[r2SCAN] amorphous gallium zinc oxide with an atomic Ga:Zn ratio of 1:2, O atom (bonded to 1 Ga and 3 Zn; 3.43 Å from the defect) at an O vacancy holding one H (charge +1; as H on metal; the missing O was bonded to 2 Ga and 1 Zn; nearest metals Ga at 2.1 Å, Zn at 2.3 Å, Ga at 2.4 Å, Ga at 3.0 Å and Zn at 3.2 Å) (remark: not checked against measurements; a learned potential made the glass; includes a lasting rearrangement of the glass; without the cell's charged background, about 0.2 eV higher per unit of positive charge; with the core hole its sign may differ): initial-state contribution to the O 1s binding energy shift from the average over O atoms in the defect-free film = 0.02 eV, ΔEB(O 1s, initial state) with respect to the same site in the defect-free cell = 0.09 eV
[r2SCAN] amorphous gallium zinc oxide with an atomic Ga:Zn ratio of 1:5, O atom (bonded to 4 Zn; 3.55 Å from the defect) at interstitial H (charge -1; as H on metal; nearest metals Zn at 1.7 Å, Zn at 2.0 Å, Zn at 2.4 Å, Zn at 2.5 Å and Zn at 2.9 Å) (remark: not checked against measurements; a learned potential made the glass; usually not the lowest form at this charge; without the cell's charged background, about 0.2 eV higher per unit of positive charge; with the core hole its sign may differ): initial-state contribution to the O 1s binding energy shift from the average over O atoms in the defect-free film = -0.45 eV, ΔEB(O 1s, initial state) with respect to the same site in the defect-free cell = -0.01 eV
[r2SCAN] amorphous InGaZnO₄ generated with a cooling rate of 270 K/ps, O atom (bonded to 1 In, 1 Ga and 1 Zn; to 2 Ga and 1 Zn without the defect; 3.00 Å from the defect) at an O vacancy with one H 2.7 Å away (charge -1; as H on metal; the missing O was bonded to 1 In, 1 Ga and 1 Zn; the metals nearest to the vacant site are In at 1.3 Å, Ga at 1.6 Å, Zn at 2.7 Å, In at 3.1 Å and Ga at 3.4 Å) (remark: not checked against measurements; a learned potential made the glass; metals trap two of the electrons, and in HSE06 such forms are almost never as stable as charge +1; without the cell's charged background, about 0.2 eV higher per unit of positive charge; with the core hole its sign may differ): initial-state contribution to the O 1s binding energy shift from the average over O atoms in the defect-free film = -0.23 eV, ΔEB(O 1s, initial state) with respect to the same site in the defect-free cell = -0.33 eV
[r2SCAN] amorphous indium gallium oxide with an atomic In:Ga ratio of 3:1, O atom (bonded to 2 In and 1 Ga; 3.11 Å from the defect) at an O vacancy with one H 2.3 Å away (charge -1; as H on metal; the missing O was bonded to 4 In; the metals nearest to the vacant site are Ga at 1.6 Å, In at 2.2 Å, In at 2.3 Å, In at 2.6 Å and In at 3.7 Å) (remark: not checked against measurements; a learned potential made the glass; it may ionize in a larger cell; metals trap two of the electrons, and in HSE06 such forms are almost never as stable as charge +1; without the cell's charged background, about 0.2 eV higher per unit of positive charge; with the core hole its sign may differ): initial-state contribution to the O 1s binding energy shift from the average over O atoms in the defect-free film = -0.17 eV, ΔEB(O 1s, initial state) with respect to the same site in the defect-free cell = -0.10 eV